DFT results

| compound | space group | theory | ion-clamped dielectric constant | ionic dielectric constant ε<sub>ion</sub> | n | birefringence δ | reflectance in the transparent region below the gap | α<sub>e</sub> [Å³ per formula unit] |
|---|---|---|---|---|---|---|---|---|
| Pb<sub>3</sub>GeO<sub>5</sub> | P2<sub>1</sub> | r²SCAN | 5.01 | 14.1 | 2.24 | 0.102 | 0.146 | 21.2 |